Relaxed structures from a DFT study of these cases:
- Zn in place of one Si atom in the top plane of the Si/Ti-terminated Ti5Si3(0001) surface
- Zn in place of one Si atom 2.6 Å below the Si/Ti-terminated Ti5Si3(0001) surface
- Zn in place of one Si atom 5.1 Å below the Si/Ti-terminated Ti5Si3(0001) surface

They can include metastable forms, forms that only their symmetry keeps from distorting, and reference structures, such as a clean host or a free molecule. Many lattices were held, and may come from another functional. Learned potentials proposed many of the starting structures, and made any amorphous part.

A slab (17 Si, 28 Ti and 1 Zn atoms), relaxed in rev-vdW-DF2 with the first 16 atoms held:
46
Lattice="7.4436 0 0 -3.7218 6.4463 0 0 0 26.3" pbc="T T F"
Si 2.915 0 5.5
Ti 5.585 0 5.5
Ti 0.929 1.609 5.5
Si -1.458 2.524 5.5
Si 2.264 3.922 5.5
Ti -2.793 4.837 5.5
Ti 3.722 2.149 6.776
Ti 0 4.298 6.776
Ti 1.858 0 8.052
Si 4.529 0 8.052
Ti -0.929 1.609 8.052
Si 1.458 2.524 8.052
Si -2.264 3.922 8.052
Ti 2.793 4.837 8.052
Ti 3.722 2.149 9.328
Ti 0 4.298 9.328
Si 2.924 0 10.608
Ti 0.923 1.596 10.598
Si -1.46 2.529 10.597
Si 2.259 3.914 10.608
Ti -2.799 4.848 10.617
Ti 1.878 6.445 10.598
Ti 3.726 2.15 11.877
Ti -0.003 4.294 11.876
Ti -0.922 1.597 13.139
Si 1.462 2.525 13.137
Si 0.804 6.443 13.137
Si -2.258 3.912 13.174
Ti 2.794 4.835 13.172
Ti -1.863 6.444 13.172
Ti 3.717 2.137 14.449
Ti 0.013 4.297 14.449
Ti 0.939 1.574 15.627
Ti 1.89 6.42 15.627
Si -1.452 2.515 15.675
Ti -2.826 4.895 15.689
Si 2.241 3.876 15.779
Si -0.755 6.444 15.779
Ti 3.869 2.25 17.157
Ti -0.161 4.221 17.157
Ti -0.769 1.333 17.989
Ti 1.794 0.002 18.1
Ti 2.823 4.894 18.1
Si 1.52 2.551 18.158
Si 0.753 6.406 18.158
Zn -2.183 3.78 18.828

A slab (17 Si, 28 Ti and 1 Zn atoms), relaxed in rev-vdW-DF2 with the first 16 atoms held:
46
Lattice="7.4436 0 0 -3.7218 6.4463 0 0 0 26.3" pbc="T T F"
Si 2.915 0 5.5
Ti 5.585 0 5.5
Ti 0.929 1.609 5.5
Si -1.458 2.524 5.5
Si 2.264 3.922 5.5
Ti -2.793 4.837 5.5
Ti 3.722 2.149 6.776
Ti 0 4.298 6.776
Ti 1.858 0 8.052
Si 4.529 0 8.052
Ti -0.929 1.609 8.052
Si 1.458 2.524 8.052
Si -2.264 3.922 8.052
Ti 2.793 4.837 8.052
Ti 3.722 2.149 9.328
Ti 0 4.298 9.328
Si 2.921 0 10.59
Ti 5.599 0 10.608
Ti 0.922 1.599 10.604
Si 5.982 2.53 10.603
Si 2.26 3.916 10.603
Ti 4.644 4.847 10.604
Ti 3.721 2.147 11.874
Ti -0.001 4.299 11.874
Ti 1.831 0 13.114
Si 4.509 0 13.184
Ti 6.511 1.599 13.152
Si 1.458 2.52 13.167
Si -2.264 3.926 13.168
Ti 2.789 4.847 13.152
Ti 3.72 2.156 14.428
Ti -0.001 4.29 14.428
Zn 2.971 0 15.715
Ti 5.658 0 15.682
Ti 0.891 1.587 15.713
Si 5.962 2.554 15.699
Si 2.24 3.892 15.701
Ti 4.612 4.859 15.714
Ti 3.744 2.2 17.19
Ti 0.02 4.246 17.19
Ti 1.902 0 18.098
Ti -0.926 1.611 18.089
Ti 2.795 4.833 18.09
Si 4.568 -0.001 18.234
Si 1.454 2.472 18.32
Si -2.268 3.973 18.322

A slab (17 Si, 28 Ti and 1 Zn atoms), relaxed in rev-vdW-DF2 with the first 16 atoms held:
46
Lattice="7.4436 0 0 -3.7218 6.4463 0 0 0 26.3" pbc="T T F"
Si 2.915 0 5.5
Ti 5.585 0 5.5
Ti 0.929 1.609 5.5
Si -1.458 2.524 5.5
Si 2.264 3.922 5.5
Ti -2.793 4.837 5.5
Ti 3.722 2.149 6.776
Ti 0 4.298 6.776
Ti 1.858 0 8.052
Si 4.529 0 8.052
Ti -0.929 1.609 8.052
Si 1.458 2.524 8.052
Si -2.264 3.922 8.052
Ti 2.793 4.837 8.052
Ti 3.722 2.149 9.328
Ti 0 4.298 9.328
Ti 5.601 0.003 10.594
Ti 0.919 1.597 10.594
Si -1.463 2.533 10.631
Si 2.268 3.921 10.609
Ti -2.807 4.863 10.586
Si -0.808 6.443 10.609
Ti 3.713 2.138 11.872
Ti 0.014 4.3 11.872
Ti 1.843 0.023 13.174
Si 4.517 0.005 13.158
Ti -0.899 1.558 13.165
Si 1.459 2.537 13.158
Zn -2.255 3.906 13.18
Ti 2.78 4.862 13.174
Ti 3.702 2.129 14.451
Ti 0.027 4.305 14.451
Ti 0.918 1.585 15.715
Si -1.472 2.55 15.673
Si 2.259 3.894 15.723
Si -0.78 6.437 15.723
Ti 1.889 6.444 15.715
Ti -2.813 4.872 15.762
Ti 3.743 2.158 17.183
Ti -0.019 4.284 17.183
Ti -0.937 1.622 18.08
Ti 2.779 4.803 18.112
Ti -1.828 6.441 18.112
Si 1.441 2.485 18.292
Si -2.286 3.958 18.349
Si 0.849 6.44 18.293
